Calculated properties

Calculations on a dilute solid solution of rhodium in MnP-type palladium monosilicide (Pnma, orthorhombic) with r2SCAN meta-GGA yield a Pd-site substitutional solution enthalpy of Rh of -1.89 eV, a solution energy of Rh on the Pd site at saturation of -0.07 eV, a ΔV per Rh-for-Pd substitution of -2.5 Å³ and a binding energy between a vacancy and substitutional rhodium on the palladium site of -0.21 eV.